Calculated properties

LaMoB3 (P2_1/m, no. 11) by DFT (r2SCAN) → mean atomic volume 12.2 Å^3/atom
ZnSc4Se2S (P2/m, no. 10) by DFT (r2SCAN) → CIE L* 70, CIE a* 1, CIELAB b* 7, C* (CIELAB color) 7
AgZnAl (P3m1, no. 156) by DFT (r2SCAN) → real permittivity ε′ at 633 nm -28, imaginary part of the relative permittivity at 633 nm 22
Ti2NiIrCu2Al2 (P-4m2, no. 115) by DFT (r2SCAN) → imaginary part of the dielectric constant due to interband transitions at 0.5 eV 16, imaginary part of the dielectric constant due to interband transitions at 0.75 eV 22, imaginary part of the dielectric constant due to interband transitions at 1 eV 40, imaginary part of the dielectric constant due to interband transitions at 1.25 eV 24, imaginary part of the dielectric constant due to interband transitions at 1.5 eV 22, imaginary part of the dielectric constant due to interband transitions at 2 eV 21